DFT results

[r²SCAN] orthorhombic Sc₂Pd₂Ga (Immm, orthorhombic): distance between the nearest palladium and gallium atoms = 2.58 Å, distance between the nearest scandium and palladium atoms = 2.72 Å
[r²SCAN+U] triclinic Mn₆O₅F₇ (P1, triclinic): avg. Bader vol. (Mn) = 8.4 Å³, avg. Bader vol. (O) = 13.5 Å³, avg. Bader vol. (F) = 12.5 Å³
[r²SCAN] hexagonal Sc₃RhIn₃Ge₂ (P6̄2m, hexagonal): orbital-resolved DOS at EF for Sc 3d (eV⁻¹ per Sc atom) = 0.61, orbital-resolved DOS at EF for Rh 4d (eV⁻¹ per Rh atom) = 0.21, orbital-resolved DOS at EF for In 5s (eV⁻¹ per In atom) = 0.012, orbital-resolved DOS at EF for In 5p (eV⁻¹ per In atom) = 0.14, orbital-resolved DOS at EF for Ge 4s (eV⁻¹ per Ge atom) = 0.015, orbital-resolved DOS at EF for Ge 4p (eV⁻¹ per Ge atom) = 0.061
[r²SCAN] hexagonal Ti₂PdPtGa₂ (P6̄m2, hexagonal): absolute value of the spin moment μS at the Ti site (SOC included) = 0.47 Bohr magnetons
[r²SCAN] tetragonal Rh₄Zn₃Sn (P4/mmm, tetragonal): volume-normalized absorption cross section of a small nanosphere in water (400–700 nm) = 17 μm²/μm³, volume-normalized absorption cross section of a small nanosphere in water (700–1350 nm) = 7.2 μm²/μm³
[r²SCAN+rVV10] monoclinic Y₅SiSe₅ (C2/m, monoclinic): imaginary part of the dielectric constant due to interband transitions at 3 eV = 4.4, imaginary part of the dielectric constant due to interband transitions at 5 eV = 6.7
[r²SCAN] HfIrPt2 (P4/mmm), 193Ir Mössbauer spectrum: Ir isomer shift relative to Ir metal = -0.09 mm/s
[r²SCAN+U] orthorhombic MnP₄O₁₂ (Pbcn, orthorhombic): mean net atomic charge of Mn from Bader analysis = 2.16 e, mean net atomic charge of P from Bader analysis = 3.87 e, mean net atomic charge of O from Bader analysis = -1.47 e
[r²SCAN] monoclinic Y₂CuSn₂ (C2/m, monoclinic): Vzz at the Cu nucleus = 1.06 ×10²¹ V/m², ηQ(Cu) = 0.05, magnitude of CQ(Cu) = 5.62 MHz, Cu NQR frequency ν_NQR (highest line) = 2.81 MHz
[r²SCAN] tetragonal Hf₅Fe₄In (P4/mmm, tetragonal): DOS at the Fermi level (SOC included) = 0.48 per eV per atom
[HSE] monoclinic TlPrP₂Se₆ (P2₁/c, monoclinic) (remark: 4f levels left out): computed bandgap energy = 2.54 eV
[r²SCAN shifted to the HSE06 gap] NaRaBS3 (C2/m): refractive index extrapolated to infinite wavelength = 2.06, optical permittivity ε_opt = 4.26, 589 nm refractive index = 2.14, long-wavelength birefringence = 0.222, optical anisotropy Δn (589 nm) = 0.260, Vd = 20